{"formula": "Ca0.125Sr0.875V4O9", "sg": "P4/n", "case": "disordered solid solution", "xc": "r2SCAN+U", "mixing enthalpy [meV per atom]": 0.8, "Ω (regular solution model) [eV per shared site]": 0.107, "net magnetic spin moment μ_spin [μB/atom]": 0.00, "ρ [g/cc]": 3.88, "relative volume of mixing ΔV_mix/V_Vegard [%]": -0.4}
{"formula": "YTi0.125Al0.875O3", "sg": "Pnma", "case": "disordered solid solution", "xc": "r2SCAN+U", "mixing enthalpy [meV per atom]": 9.4, "Ω (regular solution model) [eV per shared site]": 0.430, "net magnetic spin moment μ_spin [μB/atom]": 0.03, "ρ [g/cc]": 5.33, "relative volume of mixing ΔV_mix/V_Vegard [%]": 0.3}
{"formula": "MgVAlO4", "sg": "I4_1/amd", "case": "disordered solid solution", "xc": "r2SCAN+U", "mixing enthalpy [meV per atom]": 13.8, "Ω (regular solution model) [eV per shared site]": 0.193, "net magnetic spin moment μ_spin [μB/atom]": 0.00, "ρ [g/cc]": 3.91, "relative volume of mixing ΔV_mix/V_Vegard [%]": 0.4}
{"formula": "Hf5Ge2.25Sn0.75", "sg": "P6_3/mcm", "case": "disordered solid solution", "xc": "DFT-r2SCAN", "mixing enthalpy [meV per atom]": 17.4, "Ω (regular solution model) [eV per shared site]": 0.247, "ρ [g/cc]": 12.07, "relative volume of mixing ΔV_mix/V_Vegard [%]": 0.2}
{"formula": "Sc1.5In0.5Ge2O7", "sg": "C2/m", "case": "disordered solid solution", "xc": "DFT-r2SCAN", "mixing enthalpy [meV per atom]": 0.0, "Ω (regular solution model) [eV per shared site]": 0.001, "ρ [g/cc]": 4.59, "relative volume of mixing ΔV_mix/V_Vegard [%]": -0.2}
{"formula": "Zr0.938Ru0.062O2", "sg": "P2_1/c", "case": "disordered solid solution", "xc": "DFT-r2SCAN", "mixing enthalpy [meV per atom]": 26.3, "Ω (regular solution model) [eV per shared site]": 1.348, "net magnetic spin moment μ_spin [μB/atom]": 0.04, "ρ [g/cc]": 5.83, "relative volume of mixing ΔV_mix/V_Vegard [%]": 0.5}
{"formula": "Y0.5La0.5B4", "sg": "P4/mbm", "case": "random alloy", "xc": "DFT-r2SCAN", "mixing enthalpy [meV per atom]": 8.0, "Ω (regular solution model) [eV per shared site]": 0.160, "ρ [g/cc]": 4.88, "relative volume of mixing ΔV_mix/V_Vegard [%]": 0.2}
{"formula": "Co0.5Ni0.5Si", "sg": "P2_13", "case": "disordered solid solution", "xc": "DFT-r2SCAN", "mixing enthalpy [meV per atom]": -18.0, "Ω (regular solution model) [eV per shared site]": -0.144, "ρ [g/cc]": 6.70, "relative volume of mixing ΔV_mix/V_Vegard [%]": -0.5}
{"formula": "AlN0.933As0.067", "sg": "P63mc", "case": "random alloy", "xc": "DFT-r2SCAN", "mixing enthalpy [meV per atom]": 108.7, "Ω (regular solution model) [eV per shared site]": 3.494, "ρ [g/cc]": 3.40, "relative volume of mixing ΔV_mix/V_Vegard [%]": -0.3}
{"formula": "Y1.958Sb0.042O3", "sg": "Ia-3", "case": "disordered solid solution", "xc": "DFT-r2SCAN", "remark": "The cell didn't keep the structure that is given, since the atoms of one kind of site moved 0.13 Å together, so its values are those of a distorted form", "mixing enthalpy [meV per atom]": 3.4, "Ω (regular solution model) [eV per shared site]": 0.422, "ρ [g/cc]": 5.04, "relative volume of mixing ΔV_mix/V_Vegard [%]": -0.2}
{"formula": "Mg0.104Zn0.896Se", "sg": "P6_3mc", "case": "disordered solid solution", "xc": "r2SCAN+rVV10", "mixing enthalpy [meV per atom]": 5.4, "Ω (regular solution model) [eV per shared site]": 0.116, "ρ [g/cc]": 5.10, "relative volume of mixing ΔV_mix/V_Vegard [%]": 0.0}
{"formula": "Cu2Cd0.2Zn0.8GeTe4", "sg": "I-42m", "case": "disordered solid solution", "xc": "r2SCAN+rVV10", "mixing enthalpy [meV per atom]": 0.6, "Ω (regular solution model) [eV per shared site]": 0.030, "ρ [g/cc]": 6.02, "relative volume of mixing ΔV_mix/V_Vegard [%]": 0.0}